When Fe2MnNb3 (P4/mmm, tetragonal) is calculated with DFT-PBEsol (remark: without LO-TO splitting), the maximum zone-center phonon frequency (no LO-TO splitting) is 251 1/cm.
We ran DFT-PBEsol on K2AuCuTe2 (C2/m) (remark: without LO-TO splitting) and found that its maximum zone-center phonon frequency (no LO-TO splitting) is 276 1/cm.
When ordered RhAsTe0.75Se0.25 (R3, rhombohedral) is calculated with MACE-MPA-0 (machine-learned potential) (remark: without LO-TO splitting), the maximum zone-center phonon frequency (no LO-TO splitting) is 226 1/cm.
When B2Al4As5P (P3m1, trigonal) is calculated with DFT-PBEsol (remark: without LO-TO splitting), the maximum zone-center phonon frequency (no LO-TO splitting) is 673 1/cm.
When HfCoF6 (R-3, rhombohedral) is calculated with PET-OMat-S (machine-learned potential) (remark: without LO-TO splitting), the maximum zone-center phonon frequency (no LO-TO splitting) is 653 1/cm.
When ordered Ge0.5Sn0.5MoC (I-4m2, tetragonal) is calculated with PET-MAD-S 1.6 (machine-learned potential) (remark: without LO-TO splitting), the maximum zone-center phonon frequency (no LO-TO splitting) is 576 1/cm.
When ordered In2.5Al0.5N2Sb (P3m1, trigonal) is calculated with PET-OMAD-S (machine-learned potential) (remark: without LO-TO splitting), the maximum zone-center phonon frequency (no LO-TO splitting) is 714 1/cm.
We ran PET-MAD-S 1.6 (machine-learned potential) on V6CO2 (P-31m, trigonal) (remark: without LO-TO splitting) and found that its maximum zone-center phonon frequency (no LO-TO splitting) is 738 1/cm.
We ran DFT-HSE06 on PbSn4SiN2 (P2/m, monoclinic) (remark: without LO-TO splitting) and found that its maximum zone-center phonon frequency (no LO-TO splitting) is 446 1/cm.
We ran PET-OMAD-S (machine-learned potential) on TaAuAgLiTe4 (P222, orthorhombic) (remark: without LO-TO splitting) and found that its maximum zone-center phonon frequency (no LO-TO splitting) is 359 1/cm.
When Al2CoIr2MnZr2 (P-4m2, tetragonal) is calculated with MACE-MPA-0 (machine-learned potential) (remark: without LO-TO splitting), the maximum zone-center phonon frequency (no LO-TO splitting) is 305 1/cm.
We ran SevenNet-0 (machine-learned potential) on AuRbCs4O2S (P4/mmm, tetragonal) (remark: without LO-TO splitting) and found that its maximum zone-center phonon frequency (no LO-TO splitting) is 553 1/cm.
When ordered Mg0.2Hg0.8Se0.4Te0.6 (I-4m2, tetragonal) is calculated with DFT-PBEsol (remark: without LO-TO splitting), the maximum zone-center phonon frequency (no LO-TO splitting) is 270 1/cm.
We ran DFT-r2SCAN on CdAu2SiS4 (I-42m, tetragonal) (remark: without LO-TO splitting) and found that its maximum zone-center phonon frequency (no LO-TO splitting) is 480 1/cm.
When Pb3GaPd2 (Fmm2, orthorhombic) is calculated with DFT-PBEsol (remark: without LO-TO splitting), the maximum zone-center phonon frequency (no LO-TO splitting) is 171 1/cm.
When GdCaSeS (P4mm, tetragonal) is calculated with SevenNet-0 (machine-learned potential) (remark: not the ground state; without LO-TO splitting), the maximum zone-center phonon frequency (no LO-TO splitting) is 248 1/cm.
When Ni3PdMn3Fe7 (P4mm, tetragonal) is calculated with DFT-r2SCAN (remark: doubtful; without LO-TO splitting), the maximum zone-center phonon frequency (no LO-TO splitting) is 303 1/cm.
When SnCoCuAg (Pmmm, orthorhombic) (+4.5% shear strain between [010] and [100]) is calculated with DFT-PBEsol (remark: without LO-TO splitting), the maximum zone-center phonon frequency (no LO-TO splitting) is 232 1/cm.
We ran HSE12s on Cu7W (Fm-3m, cubic) (remark: without LO-TO splitting) and found that its maximum zone-center phonon frequency (no LO-TO splitting) is 233 1/cm.
We ran PET-OMat-S (machine-learned potential) on BiCa8AsTe4Br2 (C222, orthorhombic) (remark: without LO-TO splitting) and found that its maximum zone-center phonon frequency (no LO-TO splitting) is 220 1/cm.
When CrPbS2 (P4/nmm, tetragonal) is calculated with PET-OMat-S (machine-learned potential) (remark: without LO-TO splitting), the maximum zone-center phonon frequency (no LO-TO splitting) is 363 1/cm.
When ordered Sr0.5Ca0.5O2 (C2, monoclinic) is calculated with MACE-MPA-0 (machine-learned potential) (remark: without LO-TO splitting), the maximum zone-center phonon frequency (no LO-TO splitting) is 811 1/cm.
When Ga2Sc3In2As7 (I4mm, tetragonal) is calculated with MACE-MPA-0 (machine-learned potential) (remark: without LO-TO splitting), the maximum zone-center phonon frequency (no LO-TO splitting) is 207 1/cm.
When Mg7S3Te4 (R3m, rhombohedral) is calculated with SevenNet-0 (machine-learned potential) (remark: without LO-TO splitting), the maximum zone-center phonon frequency (no LO-TO splitting) is 349 1/cm.
When C26H10F4S4 (P21/c, monoclinic) (at 0.5 GPa) is calculated with HSE06+D3(BJ) (remark: without LO-TO splitting), the maximum zone-center phonon frequency (no LO-TO splitting) is 3268 1/cm.
We ran SevenNet-0 (machine-learned potential) on Ag5Mn2Sb (I4mm) (remark: doubtful: it relaxed to a cell whose proportions differ from the given one's by over 8%; without LO-TO splitting) and found that its maximum zone-center phonon frequency (no LO-TO splitting) is 217 1/cm.
When NiFe5Mn2 (Imm2, orthorhombic) is calculated with MACE-MPA-0 (machine-learned potential) (remark: without LO-TO splitting), the maximum zone-center phonon frequency (no LO-TO splitting) is 256 1/cm.
When Au3NiTi4 (P4/mmm, tetragonal) is calculated with MACE-MPA-0 (machine-learned potential) (remark: without LO-TO splitting), the maximum zone-center phonon frequency (no LO-TO splitting) is 228 1/cm.
When CuAlSTe (I212121) is calculated with PET-OMat-S (machine-learned potential) (remark: without LO-TO splitting), the maximum zone-center phonon frequency (no LO-TO splitting) is 373 1/cm.
When LaMo2SiGeC (P4mm) is calculated with DFT-PBEsol (remark: without LO-TO splitting), the maximum zone-center phonon frequency (no LO-TO splitting) is 538 1/cm.
When CdCu2GeSe3Te (Cm, monoclinic) is calculated with PET-MAD-S 1.6 (machine-learned potential) (remark: without LO-TO splitting), the maximum zone-center phonon frequency (no LO-TO splitting) is 243 1/cm.
We ran PET-OMat-S (machine-learned potential) on CaYLi2Pb2 (P-3m1) (remark: without LO-TO splitting) and found that its maximum zone-center phonon frequency (no LO-TO splitting) is 365 1/cm.